{"formula": "AsBr2Cl4Cs2Na", "sg": "I4/mmm, no. 139", "xc": "r²SCAN+D3(BJ)", "remark": "doubtful: it includes the strain energy of another functional's geometry", "enthalpy of mixing ΔH_mix from the Fm-3m end members Cs2NaAsBr6 and Cs2NaAsCl6 [meV/atom]": 5.678}
{"formula": "AsBrCl5Cs2Na", "sg": "I4mm, no. 107", "xc": "r²SCAN+D3(BJ)", "remark": "doubtful: it includes the strain energy of another functional's geometry", "enthalpy of mixing ΔH_mix from the Fm-3m end members Cs2NaAsBr6 and Cs2NaAsCl6 [meV/atom]": 3.296}
{"formula": "AsBr5ClCs2Na", "sg": "I4mm, no. 107", "xc": "r²SCAN-L", "enthalpy of mixing ΔH_mix from the Fm-3m end members Cs2NaAsBr6 and Cs2NaAsCl6 [meV/atom]": 1.496}